{"formula": "low-cristobalite SiO2(101) (single-silanol coverage: 4.9 nm⁻²)", "case": "band of the antisymmetric N-H stretch of NH2 bonded to Hf (one mode per cell) at the reacting site after the step O-HfCl3* + NH3 → O-HfCl2(NH2)* + HCl (earlier: HfCl4 binds at O-H and loses Cl as HCl), cell area 1.6 nm²", "xc": "r2SCAN+rVV10", "remark": "such values missed their lab check in r2SCAN+rVV10; the product may have lower forms", "harmonic wavenumber [cm-1]": 3565, "anharmonic wavenumber (Morse estimate) [cm-1]": 3408, "harmonic wavenumber with D in place of H [cm-1]": 2625}
{"formula": "m-zirconia", "case": "Ta replacing Zr neighboring H in an interstitial position, charge 0, C1 symmetry, local vibrational mode: the 3rd highest of 3", "xc": "PBEsol at r2SCAN's lattice", "harmonic wavenumber [cm-1]": 964}
{"formula": "gaseous CoHF2⁺", "case": "quartet, rearranged, cation of: difluorohydridocobalt", "xc": "ωB97X-D3(BJ)", "harmonic wavenumber (mode 1 of 6 in ascending order) [cm-1]": 76, "harmonic wavenumber (mode 2 of 6 in ascending order) [cm-1]": 109, "harmonic wavenumber (mode 3 of 6 in ascending order) [cm-1]": 345, "harmonic wavenumber (mode 4 of 6 in ascending order) [cm-1]": 406, "harmonic wavenumber (mode 5 of 6 in ascending order) [cm-1]": 773, "harmonic wavenumber (mode 6 of 6 in ascending order) [cm-1]": 3861}
{"formula": "4H-SiC", "sg": "P63mc", "case": "P on Si's site next to interstitial C, 4H polytype, charge 0, Cs symmetry, local vibrational mode: the highest of 4, mainly a stretch of C-C", "xc": "RPBE at r2SCAN's lattice", "harmonic wavenumber [cm-1]": 1444}
{"formula": "Si(100)-(2×1) with coadsorbed NH2 and H (one pair per dimer, all NH2 along one edge of the dimer row)", "case": "band of the Si-N stretch of NH bonded to Mo and Si (mixed with the Mo-N stretch of NH bonded to Mo and Si; motion of the slab's own bonds; one mode per cell) at the reacting site after the step N-H* + MoO2Cl2 → N-MoO2Cl* + HCl, cell area 1.2 nm²", "xc": "DFT (PBEsol)", "remark": "the product may have lower forms", "harmonic wavenumber [cm-1]": 579}
{"formula": "ordered Hf0.5Zr0.5O2", "sg": "Pc, no. 7", "case": "Ta replacing Hf neighboring H in an interstitial position, polar orthorhombic phase, Hf and Zr in alternate (001) planes, charge -2, C1 symmetry, local vibrational mode: the highest of 3", "xc": "r2SCAN meta-GGA", "harmonic wavenumber [cm-1]": 1848, "harmonic wavenumber (D in place of the defect's H) [cm-1]": 1314}
{"formula": "monoclinic HfO2", "sg": "P21/c", "case": "C on O's site next to N on O's site, charge +3, at a 3-fold site of O, C1 symmetry, local vibrational mode: the only one, mainly a stretch of N-C", "xc": "RPBE at r2SCAN's lattice", "remark": "its lab check passed, but had no case like this", "harmonic wavenumber [cm-1]": 2002}
{"formula": "hydroxylated wurtzite ZnO(0001) surface at a bridging OH coverage of 5.6 nm⁻²", "case": "band of the bend of OH bonded to three Zn (the higher in wavenumber of 2 such; one mode per cell) at the reacting site after the step O-H* + SiMe3(NMe2) → O-SiMe3* + HNMe2, cell area 1.1 nm²", "xc": "rev-vdW-DF2", "remark": "such values missed their lab check in r2SCAN+rVV10; the slab has an unscreened polarization field; the product may have lower forms", "harmonic wavenumber [cm-1]": 598}
{"formula": "hydroxylated α-Al2O3(0001) with a bridging OH density of 15.3 nm⁻²", "case": "band of the O-H stretch of OH bonded to two Al (the lower in wavenumber of 2 such; 2 modes per cell) at the reacting site before the step O-H* + Hf(OMe)4 → O-Hf(OMe)3* + MeOH, cell area 1.4 nm²", "xc": "DFT (PBEsol)", "remark": "such values missed their lab check in r2SCAN+rVV10", "harmonic wavenumber (intensity-weighted mean) [cm-1]": 3674}
{"formula": "gaseous HfHF⁻", "case": "doublet, anion of: fluorohydridohafnium", "xc": "ωB97X-D3(BJ)", "harmonic wavenumber (mode 1 of 3 in ascending order) [cm-1]": 215, "harmonic wavenumber (mode 2 of 3 in ascending order) [cm-1]": 556, "harmonic wavenumber (mode 3 of 3 in ascending order) [cm-1]": 1384}
{"formula": "InGaZnO4", "sg": "P2/m", "case": "W on In's site next to interstitial O, Ga and Zn ordered in rows, charge +3, C1 symmetry, local vibrational mode: the only one found about its light atoms, mainly a stretch of O-O", "xc": "RPBE at r2SCAN's lattice", "remark": "its lab check passed, but had no case like this; further local modes may be missing", "harmonic wavenumber [cm-1]": 953}
{"formula": "clean Si0.25Ge0.75(001)-2×1", "case": "band of the bend of SiH bonded to two Cl and Si (the lower in wavenumber of 2 such; one mode per cell) at the reacting site after the step SiH2Cl2(g) → SiHCl2* + H* (at the two atoms of one dimer (bare Si and bare Si)), cell area 2.5 nm²", "xc": "DFT (PBEsol)", "remark": "the product may have lower forms", "harmonic wavenumber [cm-1]": 705}